At the r2SCAN meta-GGA level, Rb2HgPb (#63) shows an absolute value of the nuclear quadrupole coupling constant of mercury of 510 MHz and a maximum mercury nuclear quadrupole resonance (NQR) frequency of 260 MHz. According to r2SCAN meta-GGA, SrAu6Si (#166) has an absolute value of the nuclear quadrupole coupling constant of gold of 208 MHz and a maximum gold nuclear quadrupole resonance (NQR) frequency of 105 MHz. At the r2SCAN meta-GGA level, Mg6PdAu (#139) shows an absolute value of the nuclear quadrupole coupling constant of gold of 65.0 MHz and a maximum gold nuclear quadrupole resonance (NQR) frequency of 32.5 MHz. According to r²SCAN+rVV10, CuAuTe2 (I-42d) has an absolute value of the nuclear quadrupole coupling constant of gold of 62.7 MHz and a maximum gold nuclear quadrupole resonance (NQR) frequency of 31.4 MHz. At the r2SCAN meta-GGA level, Sc3Pd2Au2 (#12) shows an absolute value of the nuclear quadrupole coupling constant of gold of 128 MHz and a maximum gold nuclear quadrupole resonance (NQR) frequency of 69.0 MHz. At the r2SCAN meta-GGA level, Rb3NaIrO4 (#15) shows an absolute value of the nuclear quadrupole coupling constant of iridium of 1073 MHz and a maximum iridium nuclear quadrupole resonance (NQR) frequency of 537 MHz. At the r2SCAN meta-GGA level, LaIrGeSi2 (#107) shows an absolute value of the nuclear quadrupole coupling constant of iridium of 131 MHz and a maximum iridium nuclear quadrupole resonance (NQR) frequency of 65.5 MHz. According to r2SCAN meta-GGA, La2Rh3IrSi4 (#115) has an absolute value of the nuclear quadrupole coupling constant of iridium of 141 MHz and a maximum iridium nuclear quadrupole resonance (NQR) frequency of 70.3 MHz. According to r²SCAN+rVV10, LaIrIn2Bi (#123) has an absolute value of the nuclear quadrupole coupling constant of iridium of 1201 MHz and a maximum iridium nuclear quadrupole resonance (NQR) frequency of 601 MHz. According to r2SCAN meta-GGA, Sr2Au6ZnSi (#166) has an absolute value of the nuclear quadrupole coupling constant of gold of 306 MHz and a maximum gold nuclear quadrupole resonance (NQR) frequency of 156 MHz. According to r2SCAN meta-GGA, CrRh6Ir2 (#12) has an absolute value of the nuclear quadrupole coupling constant of iridium of 38.9 MHz and a maximum iridium nuclear quadrupole resonance (NQR) frequency of 21.0 MHz. According to r2SCAN meta-GGA, LaTiAs (P4/nmm) has an absolute value of the nuclear quadrupole coupling constant of titanium of 11.3 MHz and a maximum titanium nuclear quadrupole resonance (NQR) frequency of 2.42 MHz.